Calculated properties

According to r2SCAN+U, Na5MnOF5 [R3m] has a density of 3.12 g/cm³ and an energy above competing phases of 41 meV/atom.
At the r2SCAN level, Al2 B2 Mn3 Re3 Y2 [Cm] shows a density of 8.74 g/cm³, an energy above competing phases of 91 meV/atom, a cohesive energy of 5.30 eV/atom and a states at Fermi level of 0.58 per eV per atom.
At the r2SCAN+rVV10 level, As1 Ca1 Rh1 [P213] shows a density of 5.68 g/cm³, an energy above competing phases of 73 meV/atom, a cohesive energy of 4.63 eV/atom and a states at Fermi level of 0.22 per eV per atom.
According to r2SCAN+rVV10, Se1 Te1 W1 [Cm] has a density of 9.25 g/cm³, an energy above competing phases of 32 meV/atom and a cohesive energy of 4.87 eV/atom.
At the r2SCAN+rVV10 level, indium monoselenide (InSe) [R-3] shows a density of 4.60 g/cm³, an energy above competing phases of 90 meV/atom and a cohesive energy of 3.24 eV/atom. As measured, InSe (phase not stated) has a density of 5.55 g/cm³.
At the r2SCAN level, Fe2Co2Rh [R-3m] shows a density of 9.11 g/cm³, an energy above competing phases of 50 meV/atom, a cohesive energy of 4.98 eV/atom and a states at Fermi level of 0.47 per eV per atom.
According to r2SCAN+rVV10, SnTeO4 [Cmcm] has a density of 6.48 g/cm³, an energy above competing phases of 115 meV/atom and a cohesive energy of 4.32 eV/atom.
According to r2SCAN, In1 Ni6 Pd8 [Cmmm] has a density of 10.79 g/cm³, an energy above competing phases of 48 meV/atom, a cohesive energy of 4.31 eV/atom and a states at Fermi level of 0.93 per eV per atom.
At the r2SCAN+U level, Cu1 Fe1 O5 Rh2 [R3m] shows a density of 6.61 g/cm³ and an energy above competing phases of 27 meV/atom.
According to r2SCAN, In2 Ir1 O6 [P42/mnm] has a density of 7.79 g/cm³, an energy above competing phases of 62 meV/atom and a cohesive energy of 4.50 eV/atom.
According to r2SCAN+rVV10, As2 Bi1 Mg3 P1 [P3m1] has a density of 4.91 g/cm³, an energy above competing phases of 42 meV/atom, a cohesive energy of 3.07 eV/atom and a states at Fermi level of 0.11 per eV per atom.
According to r2SCAN, Ge2 Mn1 Mo1 Sm1 [P4/nmm] has a density of 7.93 g/cm³, an energy above competing phases of 49 meV/atom and a states at Fermi level of 0.40 per eV per atom.
At the r2SCAN level, Al2 Co1 Fe1 [P4/mmm] shows a density of 5.86 g/cm³, an energy above competing phases of 15 meV/atom, a cohesive energy of 4.52 eV/atom and a states at Fermi level of 0.26 per eV per atom.
At the r2SCAN+U+rVV10 level, CuCoAsO5 [P-1] shows a density of 5.89 g/cm³ and an energy above competing phases of 27 meV/atom.
According to r2SCAN+U+rVV10, Al1 Bi1 Ni2 O6 [Imma] has a density of 6.47 g/cm³ and an energy above competing phases of 104 meV/atom.
At the r2SCAN level, Ti4FeC3 [Pmma] (no spin) shows a density of 5.19 g/cm³, a cohesive energy of 6.42 eV/atom and a states at Fermi level of 0.32 per eV per atom.